1. SiH3N(CH3)2 adsorbed at Ni/Si-terminated NiSi(111) with 1.9 nm⁻² of pre-adsorbed Me-amd, 1.54 nm² cell, Me-amd: N,N'-dimethylacetamidinate: rev-vdW-DF2 (remark: the layer rearranges into a higher form than its reference, and a lower one may exist; an adsorbed state may be short-lived; the search may have missed a lower arrangement of the layer) d_min(N–Si), adsorbate N to surface Si 1.90 angstrom, d_min(Si–Ni), adsorbate Si to surface Ni 2.40 angstrom, nearest-neighbor distance from adsorbate Si to surface Si 2.42 angstrom, d_min(H–Ni), adsorbate H to surface Ni 1.59 angstrom, carbon–nitrogen bond length in the adsorbate 1.48 angstrom, nitrogen–silicon bond length in the adsorbate 2.16 angstrom